First-principles data

the second transition state in the aqueous cleavage of the Ge-Ge bond of GeH2(OH)-GeH3 (a cluster model of germanium) by NH2O⁻ (3 further explicit waters, etchant at 1 mol/L, associative path; at this point: Ge-Ge breaks) was studied in B3LYP-D4/C-PCM, where its r(Ge–Ge_leaving) equals 3.406 angstrom and its absolute value of the imaginary frequency equals 39 cm-1.
the transition state in the aqueous oxidation of the Ge-Ge bond of GeH2-Ge on an edge of a ten-atom cage cut from germanium and capped with H, as on a (100) face (a cluster model of germanium) by H2O2 (3 further explicit waters, etchant at 1 mol/L, one-step oxidation; at this point: 2 Ge-O bonds form, Ge-Ge breaks, O-O breaks and H transfer) was studied in B3LYP-D4/C-PCM, where its r(Ge–Ge_leaving) equals 2.615 angstrom, its absolute value of the imaginary frequency equals 536 cm-1, its length of the partially formed Ge-O bond equals 2.384 angstrom and its angle between the forming bond and the leaving-group bond equals 57 °.
Within B3LYP-D4/C-PCM, the second intermediate in the aqueous cleavage of the Ge-Ge bond of Ge(GeH3)(OH)F-GeH3 (a cluster model of germanium) by F⁻ (3 further explicit waters, etchant at 1 mol/L, associative path; at this point: with the bond broken and a new group on the center) is found to have a r(Ge–Ge_leaving) of 4.387 angstrom.
the third intermediate in the aqueous cleavage of the Ge-Ge bond of Ge(OH)2F-GeH3 (a cluster model of germanium) by HF2⁻ (3 further explicit waters, etchant at 1 mol/L, associative path; at this point: with the bond broken and a new group on the center) was studied in B3LYP-D4/C-PCM, where its r(Ge–Ge_leaving) equals 4.398 angstrom.